Crystal, Space group, Case, measured, Method, Remark, Result
CsCl-type LiPb, -, "neutral Li vacancy, supercell of 32 atoms", -, r2SCAN, -, mean outward NN displacement Δr around the defect -0.089 angstrom; displacement d_max of the most displaced host atom 0.089 angstrom
PtS2, P-3m1, "ultrathin sheet, number of layers: 1", -, PBE, -, electron affinity (EA) 4.55 eV
NbSe4W, Cm, "ultrathin sheet, number of layers: 1", -, PET-OMat-S (machine-learned potential), doubtful: it includes the strain energy of another functional's geometry, heat of formation -0.71 eV atom⁻¹
CY2 electride(11-20) surface, -, 10.7 Å thick layer, -, LDA, doubtful: it includes the strain energy of another functional's geometry, γ_surf 1.40 J m-2
Al2Mo, P4/mmm, "neutral interstitial O, supercell of 36 atoms", -, r2SCAN, -, DOS within ~0.4 eV of EF 0.379 states/eV per atom
CGe2Si, P-4m2, "Al-on-Ge substitution, sublattice concentration 1/16", -, r2SCAN, -, substitution energy E_sub -0.53 eV
S8Si3Sn, C2, -, -, r2SCAN, doubtful, orientationally averaged effective hole mass (harmonic average) 1.639 mₑ
GaInSe2, Cm, "ultrathin sheet, 4-layer", -, r2SCAN+rVV10, -, cleavage energy 0.39 J m-2
Ge4H, -, "ultrathin sheet, outermost H replaced by Br", -, PBE, -, electron affinity (EA) 5.17 eV
Nb2Cr2CN, P4mm, "(110) surface, 6.4 Å film", -, PBEsol, -, DOS within ~0.2 eV of EF 0.652 states/eV per atom
TiMo, Cmmm, -, -, r2SCAN, -, DOS within ~0.4 eV of EF 1.091 states/eV per atom
AlReV2, Fm-3m, -, -, PET-OMAD-S (machine-learned potential), -, mixing energy relative to AlRe3 and AlV3 in the Fm-3m structure -136.9 meV per atom; Poisson's ratio (Voigt–Reuss–Hill average) 0.393
CoO, -, "film with its surfaces parallel to the (001) planes, around 12 Å in thickness", -, rVV10+U, not the ground state, work function φ 4.84 eV
PtPdGeSi, Pmn21, "(100) surface, 3.6 Å film", -, LDA, -, work function φ 4.94 eV
orthorhombic LaLuO3, -, -, -, PET-MAD-S 1.6+D3(BJ) (machine-learned potential), -, average volume per atom 14.3 Å³ per atom
HfTiZr2O8, Fmm2, "H substituting for O (4-fold site), 1 in 16", -, HSEsol, -, theoretical largest energy gap near the Fermi level 2.649 eV; theoretical HOMO-LUMO energy gap ΔEHL 2.140 eV; net spin magnetisation per cell 1 μ_B; maximum local spin moment 0.861 μ_B
Mo3Se8W, P-6m2, "neutral interstitial O, supercell of 36 atoms", -, HSE06, "doubtful: the cells may differ in a second way, such as a distortion that only some of them made, so their differences needn't come from the stated change", theoretical largest energy gap near the Fermi level 1.127 eV; theoretical HOMO-LUMO energy gap ΔEHL 1.127 eV
anatase-type ZrO2, I41/amd, -, "ZrO2 (monoclinic, P21/c): formation enthalpy = -3.7824 eV/atom (298 K)", SCAN, doubtful: it includes the strain energy of another functional's geometry, heat of formation -3.79 eV atom⁻¹
AlCu2Ni(110) surface, F-43m, 10.1 Å thick layer, -, PBEsol, -, γ_surf 1.84 J m-2
ClINi, R3m, "ultrathin sheet, 3-layer", -, r2SCAN+rVV10, doubtful, work function φ 4.47 eV
C49 TiSi2, Cmcm, "(001) surface, 8.9 Å film", -, r2SCAN+rVV10, doubtful: it includes the strain energy of another functional's geometry, γ_surf 1.92 J m-2
Cs2O(11-20) surface, R-3m, 4.3 Å thick layer, -, HSE06, -, IP 2.65 eV
BCoHf, P-62m, -, -, PW91, doubtful: it includes the strain energy of another functional's geometry, heat of formation -0.65 eV atom⁻¹
Li2AgCl3, Immm, "(010) surface, 10.5 Å film", -, revPBE, -, electron affinity (EA) 2.49 eV